Calculated properties

- orthorhombic intermetallic FeCoPtNi [Pmmm], uniaxially strained by +2% along [010], zero transverse strain: DFT-LDA (remark: doubtful) avg. Fermi velocity vF 3.371 10⁵ m/s
- trigonal intermetallic AuAl2 [P-3m1]: GGA-PBEsol (remark: doubtful) avg. Fermi velocity vF 10.05 10⁵ m/s
- cubic intermetallic SnBi [Pm-3m]: WC avg. Fermi velocity vF 12.58 10⁵ m/s
- NaSn2 [I4/mmm]: PBE+D3 (remark: doubtful) avg. Fermi velocity vF 8.316 10⁵ m/s
- Sb [Pm-3m]: r2SCAN+D4 avg. Fermi velocity vF 16.71 10⁵ m/s, Hill shear modulus 27.87 GPa, Hill Young's modulus EH 73.37 GPa, C11 160.3 GPa, C12 19.58 GPa, C44 13.27 GPa [measured: Sb (A7, R-3m): shear modulus = 20.7 GPa; Sb (R-3m): Young's modulus = 77.9 GPa (298 K)]
- TiNiCuLi [P4mm]: PW91 avg. Fermi velocity vF 3.281 10⁵ m/s
- tetragonal intermetallic Ta2PtCu [P4/mmm]: LDA (VWN) (remark: doubtful) avg. Fermi velocity vF 3.585 10⁵ m/s
- rhombohedral intermetallic PbSn [R-3m], CuPt-type starting geometry: GGA-PBEsol (remark: doubtful) avg. Fermi velocity vF 13.26 10⁵ m/s
- L12 Pd3Fe [Pm-3m]: r²SCAN (remark: doubtful) avg. Fermi velocity vF 3.597 10⁵ m/s
- orthorhombic PbTiCSn [Pmm2], under an applied pressure of 3 GPa: DFT-LDA (remark: doubtful) avg. Fermi velocity vF 4.115 10⁵ m/s
- trigonal HgHfNSb [P3m1]: GGA-PBE avg. Fermi velocity vF 3.110 10⁵ m/s
- L10 NiFe: GGA-PBEsol (remark: doubtful) avg. Fermi velocity vF 4.483 10⁵ m/s
- tetragonal intermetallic TlGaBi2 [P4/mmm], uniaxially strained by +1.6% along [100], zero transverse strain: LAK (remark: doubtful) avg. Fermi velocity vF 6.220 10⁵ m/s
- cubic bismuth antimonide BiSb [Fm-3m]: AM05 avg. Fermi velocity vF 6.914 10⁵ m/s
- CsCl-type LiAu, shear strain of +1.5% between the [001] and [110] directions: GGA-PBE (remark: doubtful) avg. Fermi velocity vF 8.856 10⁵ m/s
- tetragonal intermetallic YPtSn2 [P4/mmm]: GGA-PBE (remark: doubtful) avg. Fermi velocity vF 6.459 10⁵ m/s
- cubic intermetallic V2MoRu [Fm-3m]: GGA-PBEsol (remark: doubtful) avg. Fermi velocity vF 3.110 10⁵ m/s
- cubic intermetallic ErNiBi [F-43m], same cell size and shape as ScNiBi: r²SCAN avg. Fermi velocity vF 1.211 10⁵ m/s, maximum spin magnetic moment on a single atom 2.878 μ_B
- β-MgPd3: AM05 (remark: doubtful) avg. Fermi velocity vF 3.292 10⁵ m/s
- MnI2 [P4/mmm]: DFT-LDA (remark: not the ground state) avg. Fermi velocity vF 2.362 10⁵ m/s, maximum spin magnetic moment on a single atom 4.091 μ_B [measured: MnI2 (hexagonal, P-3m1): ordered moment = 4.6 μB (for Mn, neutron diffraction)]
- orthorhombic calcium sulfide CaS3 [Pmm2], under an applied pressure of 1 GPa: optB86b-vdW avg. Fermi velocity vF 13.21 10⁵ m/s
- hexagonal intermetallic NiCu [P-6m2]: GGA-PBE avg. Fermi velocity vF 3.466 10⁵ m/s
- Nb2CuAl [Pmmm], +1% biaxial strain in the (001) plane, other dimensions held: r²SCAN (remark: doubtful) avg. Fermi velocity vF 3.636 10⁵ m/s
- orthorhombic barium silicide BaSi [Cmcm], same cell size and shape as BaGe: AM05 (remark: doubtful) avg. Fermi velocity vF 2.969 10⁵ m/s